Calculated properties

When tetragonal CaCu2O2 in I41/amd is calculated with the Bethe-Salpeter equation for an X-ray absorption spectrum (on r2SCAN's bands), the BSE-calculated cross-section σ at the first peak of the oxygen K-edge NEXAFS spectrum is 2.43 Mb.
We ran the Bethe-Salpeter equation for an X-ray absorption spectrum (on r2SCAN's bands) on monoclinic HfSnO4 in P2/c (remark: at one of O's 2 sites) and found that its BSE-calculated cross-section σ at the first peak of the oxygen K-edge NEXAFS spectrum is 1.71 Mb.
We ran the Bethe-Salpeter equation for an X-ray absorption spectrum (on r2SCAN's bands) on tetragonal LiDyOSe in P4/nmm and found that its BSE-calculated cross-section σ at the first peak of the oxygen K-edge NEXAFS spectrum is 1.77 Mb.
When Sr3Ge2O7 in P21/c (element: O) is calculated with the Bethe-Salpeter equation for an X-ray absorption spectrum (on r2SCAN's bands) (remark: at one of O's 7 sites), the BSE-calculated cross-section σ at the first peak of the oxygen K-edge NEXAFS spectrum is 1.61 Mb.
When PX-phase PbTiO3 is calculated with the Bethe-Salpeter equation for an X-ray absorption spectrum (on r2SCAN's bands) (remark: at one of O's 3 sites), the BSE-calculated cross-section σ at the first peak of the oxygen K-edge NEXAFS spectrum is 1.61 Mb.
We ran the Bethe-Salpeter equation for an X-ray absorption spectrum (on r2SCAN's bands) on trigonal Rb2BaO2 in P-3m1 and found that its BSE-calculated cross-section σ at the first peak of the oxygen K-edge NEXAFS spectrum is 0.66 Mb.
When hexagonal LiTaO2 in P63/mmc is calculated with the Bethe-Salpeter equation for an X-ray absorption spectrum (on r2SCAN's bands), the BSE-calculated cross-section σ at the first peak of the oxygen K-edge NEXAFS spectrum is 2.57 Mb.
When tetragonal CaZrV2O8 in I-4m2 is calculated with the Bethe-Salpeter equation for an X-ray absorption spectrum (on r2SCAN's bands) (remark: at one of O's 2 sites), the BSE-calculated cross-section σ at the first peak of the oxygen K-edge NEXAFS spectrum is 2.00 Mb.
We ran the Bethe-Salpeter equation for an X-ray absorption spectrum (on r2SCAN's bands) on monoclinic InTaO3 in C2/m and found that its BSE-calculated cross-section σ at the first peak of the oxygen K-edge NEXAFS spectrum is 2.25 Mb.
When orthorhombic Mg3Nb2O8 in Cmce is calculated with the Bethe-Salpeter equation for an X-ray absorption spectrum (on r2SCAN's bands) (remark: at one of O's 3 sites), the BSE-calculated cross-section σ at the first peak of the oxygen K-edge NEXAFS spectrum is 2.42 Mb.
When rhombohedral NaSr3SbO6 in R-3c is calculated with the Bethe-Salpeter equation for an X-ray absorption spectrum (on r2SCAN's bands), the BSE-calculated cross-section σ at the first peak of the oxygen K-edge NEXAFS spectrum is 1.34 Mb.
We ran the Bethe-Salpeter equation for an X-ray absorption spectrum (on r2SCAN's bands) on cubic Mg6GeO8 in Fm-3m and found that its BSE-calculated cross-section σ at the first peak of the oxygen K-edge NEXAFS spectrum is 0.87 Mb.
When Na2Y2B2TeO10 in P21/c is calculated with the Bethe-Salpeter equation for an X-ray absorption spectrum (on r2SCAN's bands) (remark: at one of O's 5 sites), the BSE-calculated cross-section σ at the first peak of the oxygen K-edge NEXAFS spectrum is 1.90 Mb.
We ran the Bethe-Salpeter equation for an X-ray absorption spectrum (on r2SCAN's bands) on rhombohedral Y3InO6 in R-3 (remark: at one of O's 2 sites) and found that its BSE-calculated cross-section σ at the first peak of the oxygen K-edge NEXAFS spectrum is 2.29 Mb.
When Ca4Bi2O in I4/mmm is calculated with the Bethe-Salpeter equation for an X-ray absorption spectrum (on r2SCAN's bands), the BSE-calculated cross-section σ at the first peak of the oxygen K-edge NEXAFS spectrum is 2.52 Mb.
When monoclinic Dy3SbO3 in C2/m is calculated with the Bethe-Salpeter equation for an X-ray absorption spectrum (on r2SCAN's bands) (remark: at one of O's 3 sites), the BSE-calculated cross-section σ at the first peak of the oxygen K-edge NEXAFS spectrum is 2.23 Mb.
When Ba4SrO5 in R-3m is calculated with the Bethe-Salpeter equation for an X-ray absorption spectrum (on r2SCAN's bands) (remark: at one of O's 3 sites), the BSE-calculated cross-section σ at the first peak of the oxygen K-edge NEXAFS spectrum is 1.84 Mb.
When Pr2TiO5 in Pnma (element: O, site: O2) is calculated with the Bethe-Salpeter equation for an X-ray absorption spectrum (on r2SCAN's bands) (remark: at one of O's 5 sites), the BSE-calculated cross-section σ at the first peak of the oxygen K-edge NEXAFS spectrum is 1.41 Mb.
We ran the Bethe-Salpeter equation for an X-ray absorption spectrum (on r2SCAN's bands) on monoclinic BiPO4 in P21/m (remark: at one of O's 3 sites) and found that its BSE-calculated cross-section σ at the first peak of the oxygen K-edge NEXAFS spectrum is 1.69 Mb.
When NaCuO in I4/mmm is calculated with the Bethe-Salpeter equation for an X-ray absorption spectrum (on r2SCAN's bands), the BSE-calculated cross-section σ at the first peak of the oxygen K-edge NEXAFS spectrum is 2.14 Mb.
We ran the Bethe-Salpeter equation for an X-ray absorption spectrum (on r2SCAN's bands) on SrY2Si3O10 in P-1 (remark: at one of O's 10 sites) and found that its BSE-calculated cross-section σ at the first peak of the oxygen K-edge NEXAFS spectrum is 1.49 Mb.
We ran the Bethe-Salpeter equation for an X-ray absorption spectrum (on r2SCAN's bands) on layered perovskite Ca3Ti2O7 and found that its BSE-calculated cross-section σ at the first peak of the oxygen K-edge NEXAFS spectrum is 1.61 Mb.